Crystal  Symmetry  Theory  Result
SrFeNO2  P4/mmm  DFT (PBEsol)  lattice constant a 3.934 Å; lattice constant c 3.546 Å; density 5.732 g/cm³; mean distance to the nearest neighbour 2.026 Å; shortest distance from O to its first shell of neighbours 1.967 Å; longest distance from O to its first shell of neighbours 1.967 Å
Ru7Ni  Im-3m  GFN1-xTB (tight binding)  elastic constant C11 -10.16 GPa; elastic constant C12 247.1 GPa; elastic constant C44 31.17 GPa
Al4P3As  Cm  GFN1-xTB (tight binding)  elastic Debye temperature 437.5 K
ScZn2Ge  P4/mmm  DFT (PBEsol)  energy of formation -0.5 eV/atom